{"compound": "amorphous SiO2 at a free-OH density of 1.4 nm⁻²", "system": "ligand transfer O* + SiF4 → O-SiF3* + F*, which hands F to a top Si atom (originally bonded to 4 O), lateral cell area of 1.45 nm²", "method": "r2SCAN+rVV10", "remark": "one patch of a glass that a learned potential made; the site is in a strained three-membered ring; the surface is metastable, as it has a lower form", "length of the newly formed F-Si bond in the product [angstrom]": 1.60, "length of the newly formed Si-O bond in the product [angstrom]": 1.60}